Computed values

| Formula | Symmetry | Theory | Remark | Result | measured |
|---|---|---|---|---|---|
| ZrS2 | Fd-3m | DFT (LDA) | doubtful: the gap is so narrow that the bands may be crossed or inverted | calculated bandgap energy 0.13 eV | ZrS2 (phase not stated): band gap 1.68 eV (indirect) |
| Zn5Se4Te | R3m | DFT-r2SCAN | - | formation energy -0.77 eV atom⁻¹ | - |